DFT results

Ga<sub>3</sub>InN<sub>4</sub> (space group P-43m), Ce-for-In substitution / r²SCAN with HSE06 band edges (remark: further charges may be stable) / transition level above valence band (+1/0) 1.54 eV / transition level below conduction band (+1/0) 0.61 eV